Q: What does HSE06 give for an added F atom (bonded to 1 Al at 1.74 Å; 0.1 Å into the amorphous Al2O3 from the interface) at an As dangling bond (backed by one Al, one Ga and one In) with added F (charge -1; spin moment 1 μB; 0.3 Å into the In0.5Ga0.5As from the interface) in a stack of Al2O3/As-terminated In0.5Ga0.5As(001) (remark: one small model of the interface; the alloy is an ordered stand-in; the passivant doesn't stay bonded at the defect; the defect has rebonded away from its first site)?
A: The net charge on F from ground-state IAO population analysis is -0.59 e.

Q: What does HSE06 give for an added F atom (bonded to 1 Si at 1.64 Å; 1.7 Å into the amorphous SiO2 from the interface at the Si face (0001) of 4H-SiC) at a regular C-C bond with added F (charge -1; 0.2 Å into the 4H-SiC from the interface at the Si face (0001) of 4H-SiC) in a stack of SiO2 on the {0001} faces of 4H-SiC (structural model 4) (remark: one small model of the interface; the passivant doesn't stay bonded at the defect)?
A: The net charge on F from ground-state IAO population analysis is -0.57 e.